When tetragonal Ag₂CoSiTe₄ in I4̄2m is calculated with DFT (PBEsol), the total magnetic moment per atom is 0.23 Bohr magnetons per atom.